Calculated properties

crystal; space group; case; theory; total magnetic moment per atom [μ_B/atom]; experiment
L21 FeCo2Al; -; -; PBEsol+SOC; 1.2; saturation moment per atom 1.38 μB
FePtCo2Pd8; Pm; -; DFT (r2SCAN); 0.9; -
orthorhombic LaCeAu2Sb2Bi2; Pmm2; superlattice with 1/1 periodicity; DFT-PBEsol; 0.0; -